Computed values

According to DFT (r2SCAN), a Zn atom (bonded to 4 O at 1.93 to 2.02 Å) (the higher in coupling of 2 such) in low-density a-InGaZnO4 model with ρ = 5.24 g·cm⁻³ (undefected host, quenched structure no. 8) (remark: such values missed their lab check; a learned potential made the glass) has a ⁶⁷Zn quadrupole coupling constant (C_Q) of -16.8 MHz and a quadrupolar asymmetry parameter η_Q of 0.80.